Task: estimate the DFT (PBEsol) result for BiP (No. 160).
Answer: unit-cell edge length a 4.065 Å, unit cell dimension c 10.37 Å, theoretical density 8.059 g cm⁻³, ⟨dNN⟩ 2.745 Å and shortest interatomic distance 2.745 Å

Q: What does PBE+D3(BJ) give for the S_P defect in ordered AlAs₀.₅P₀.₅ (No. 115) (25% S substitution)?
A: The calculated largest Eg near the Fermi energy is 1.133 eV and the calculated occupied-unoccupied gap is 0.000 eV.

Q: What does HSE06 hybrid DFT give for the t-ZrO₂ (101) surface (5.9 Å thick film)?
A: The electron affinity χ is 2.38 eV.
When ZrO2 (phase not stated) is measured, the electron affinity is 2.07 eV.

Q: What does MACE-MPA-0+D3(BJ) (machine-learned potential) give for HfSnO₄ (No. 11)?
A: The V/N is 11.5 A^3/atom.